| Formula | System | Theory | Bond length C-H [Å] | Bond length C-C [Å] | Height above the adsorbate-free surface's top heavy atom [Å] |
|---|---|---|---|---|---|
| (101) surface of α-cristobalite SiO2 with a single-silanol density of 4.9 nm⁻² | C atom (in a molecule with no bond to the surface; bonded to 3 H and C) of intact adsorbed BuNH2, coverage 0.61 per nm² | r²SCAN+rVV10 | 1.09 | 1.52 | 2.4 |